formula	space group	case	experiment	functional	result
LiTa3O8	C2/c, #15	-	-	r2SCAN meta-GGA	net moment 0.00 μB/atom
NaCl-type ScBi	-	-	-	r2SCAN+rVV10	density 7.88 g/cm³; cohesive energy 4.24 eV/atom; states at Fermi level 0.16 per eV per atom
Cs2CdS2	I4/mmm	neutral Cd vacancy	-	r2SCAN+rVV10	change of the net moment by a vacancy 0.00 μB
SrPb	Cmcm, #63	-	-	DFT (PBE)	energy of formation -0.55 eV/atom
threefold F in HfO2, 2.1 nm on 1.6 nm of SiO2 with a dipole of +0.25 V	-	-	-	VASP (PBEsol, Makov-Payne)	binding energy 0.000 eV; log10 of the threshold drift in mV -0.636; log10 of the gate leakage in A/cm² -4.65; log10 of the telegraph noise in µV 1.86
Ca2ZrNbSb2	P-4m2, #115	-	-	r2SCAN meta-GGA	density 5.46 g/cm³; energy above competing phases 101 meV/atom; cohesive energy 4.36 eV/atom; states at Fermi level 0.39 per eV per atom
(110)-oriented Ca2SmMg4Ge4 surface	Immm, #71	-	-	r2SCAN meta-GGA	work function 2.22 eV
Bi2O2Te	I4/mmm, #139	-	-	r2SCAN+rVV10	calculated least direct gap 1.46 eV
SrAgGe	Pnma, #62	-	-	DFT (PBE)	energy of formation -0.43 eV/atom
ThAgAsO	P4/nmm	-	-	HSE06+D3	net moment 0.00 μB/atom
Ba2MgBi2	Ibam, #72	-	-	r2SCAN+rVV10	density 6.08 g/cm³; energy above competing phases -41 meV/atom; cohesive energy 3.30 eV/atom
Y2CI2	P-3m1	-	-	HSE06 hybrid DFT	net moment 0.00 μB/atom
LaH2	P3m1	-	LaH2 (Fm-3m): formation enthalpy = -48.3 kcal/mol, or -0.698 eV/atom (298 K)	r2SCAN+rVV10	energy of formation -0.72 eV/atom
Cs2KAlO3	C2/m, #12	-	-	r2SCAN meta-GGA	net moment 0.00 μB/atom
PrNiSi	I41md	(103) surface, no spin	-	r2SCAN meta-GGA	surface energy 1.41 J/m2
La3Si5 on Si, 3/3 Sn in plane 1, doped to 3 × 10²⁰ cm⁻³	-	-	-	DFT (PBE)	work of separation 2.41 J/m²
CsPd2Sb2	I4/mmm, #139	-	-	r2SCAN+rVV10	volume 29.3 Å³/atom
PbSiF6	R-3	-	-	r2SCAN meta-GGA	density 6.06 g/cm³; cohesive energy 4.75 eV/atom
chalcopyrite CuGaTe2	-	-	band gap = 1.23 eV (chalcopyrite), density = 5.99 g/cm³ (chalcopyrite)	HSE06+D3	calculated least direct gap 1.58 eV; density 6.15 g/cm³; energy above competing phases -46 meV/atom
tysonite-type SmF3	-	-	density = 6.925 g/cm³ (hexagonal LaF3 type, X-ray density, X-ray diffraction)	r2SCAN meta-GGA	density 7.04 g/cm³; energy above competing phases 8 meV/atom
BaMg2Ge2	I4/mmm	-	-	r2SCAN meta-GGA	net moment 0.00 μB/atom
Pt3B	P-31m, #162	-	-	r2SCAN meta-GGA	net moment 0.00 μB/atom
Gd3Pd7P4	C2/m, #12	-	-	r2SCAN meta-GGA	energy of formation -1.04 eV/atom
CsRbH2	Fm-3m, #225	-	-	HSE06 hybrid DFT	calculated band gap 3.41 eV
CsRbS2	Pmmn, #59	-	-	r2SCAN+rVV10	density 3.01 g/cm³; energy above competing phases 15 meV/atom; cohesive energy 3.04 eV/atom
(112)-oriented ThRh2B2C surface	I4/mmm, #139	-	-	r2SCAN meta-GGA	work function 3.99 eV
fcc NbH2	-	-	cohesive energy = 4.13 eV per atom	DFT (PBE)	density 6.65 g/cm³; energy above competing phases -133 meV/atom; cohesive energy 4.09 eV/atom; states at Fermi level 0.33 per eV per atom
BiTh2N2	I4/mmm, #139	-	density = 10.3 g/cm³ ((Na0.25Bi0.75)2O2Cl type, X-ray density)	r2SCAN meta-GGA	density 9.94 g/cm³; cohesive energy 6.47 eV/atom; states at Fermi level 0.16 per eV per atom
dimer configuration with oxygen bridging H–Si on the left and Si(O)(O)–F on the right	-	-	-	VASP (PBE, half hole)	O 1s shift -0.26 eV; Si 2p shift of the right atom 4.27 eV
(100)-oriented rocksalt CeC surface	-	-	-	r2SCAN+rVV10	surface energy 0.92 J/m2
SnS:Na (10% SnSe, [Na] = 10^18.55 cm⁻³, growth temperature 400 °C, anion share 0.85)	-	-	-	VASP (PBEsol)	log10 of the holes per cm³ 19.17; acceptor level 0.00140 eV; log10 of the solubility per cm³ 20.28; supersaturation -0.419 eV
oxygen-bridged dimer F–Si(O)(O)–O–Si–OH	-	-	-	Quantum ESPRESSO (PBE, equivalent core)	Si 2p shift of the right atom 1.96 eV